Computed values

Task: estimate the harmonic transition-state theory on RPBE//rev-vdW-DF2 result for the dissociation of adsorbed CO into adsorbed C and O atoms on Mo(321) with 9.0 preadsorbed CO per nm² (in-plane cell area 1.11 nm²) (remark: the layer has a lower arrangement that the search missed; the surface itself rearranges; counts from the reactant's rearranged layer; the search may have missed a lower arrangement of the layer; any barrier to entering the layer is left out; no saddle was found on the path).
Answer: log10 of the reactive sticking probability at 300 °C, assuming no blocking by the layer 0.0

Q: What does harmonic transition-state theory on r2SCAN+rVV10//rev-vdW-DF2 give for HCOOH* → HCOO* + H* on Rh(111) already carrying 9.9 × 10¹⁴ F adatoms/cm² (in-plane cell area 1.01 nm²) (remark: the same calculation in rev-vdW-DF2 missed its lab check on clean surfaces' barriers; the barrier may be too high, as the path starts above the reactants' lowest state; any barrier to entering the layer is left out; the slab's lower magnetic state isn't used)?
A: The log10 of the reactive sticking probability at 300 °C, assuming no blocking by the layer is -1.6.